crystal  symmetry  system  theory  lattice thermal conductivity within one 100 nm grain (a) [W/(m K)]  lattice thermal conductivity within one 100 nm grain (b) [W/(m K)]  lattice thermal conductivity within one 100 nm grain (c) [W/(m K)]
BeCdSi2As4  I-4  at 300 K  r²SCAN  6.7  6.7  4.8
BaPt2P3  P2_1/c  at 300 K  r²SCAN  1.8  2.1  1.2